PBEsol predicts that NpCuPO (P4/nmm) (+2.4% uniaxial strain along [001], other dimensions held) has a total magnetic moment per atom of 0.8 μB/atom.

PBEsol+SOC gives ZnIr4Co (P4/mmm) a total magnetic moment per atom of 0.2 μB/atom.

PBEsol predicts that InFeMn6O2 (Fm-3m) (-1.2% (001) biaxial strain) has a total magnetic moment per atom of 2.0 μB/atom.

PBEsol predicts that AlCr (Fd-3m) (+1.5% (110) biaxial strain) has a total magnetic moment per atom of 0.0 μB/atom.